DFT results

In4TeSe5 (Pm) was studied in r2SCAN+rVV10, where its density equals 5.71 g/cm³, its energy above competing phases equals 6 meV/atom and its cohesive energy equals 3.28 eV/atom. cubic Ca3PCl3 was studied in r2SCAN+rVV10, where its density equals 2.37 g/cm³, its energy above competing phases equals -29 meV/atom and its cohesive energy equals 4.38 eV/atom. NbSCl (R3m) was studied in PBE+D3, where its density equals 4.72 g/cm³. Within r2SCAN+rVV10, Cs3K2AuSb2 (P63/mmc) is found to have a density of 4.34 g/cm³ and a cohesive energy of 2.26 eV/atom. Within r2SCAN meta-GGA, Ti3MoC4 (Pm-3m) is found to have a density of 5.90 g/cm³, a cohesive energy of 7.03 eV/atom and a states at Fermi level of 0.33 per eV per atom. Within r2SCAN meta-GGA, CrMn2P12 (C2/c) is found to have a density of 4.19 g/cm³, an energy above competing phases of 70 meV/atom and a cohesive energy of 3.64 eV/atom. Within r2SCAN meta-GGA, TaCo2P3 (P-6m2) is found to have a density of 8.31 g/cm³, an energy above competing phases of 57 meV/atom, a cohesive energy of 5.22 eV/atom and a states at Fermi level of 0.57 per eV per atom. SrPt3P (I4mm) was studied in r2SCAN meta-GGA, where its density equals 12.78 g/cm³, its cohesive energy equals 5.34 eV/atom and its states at Fermi level equals 0.809 per eV per atom.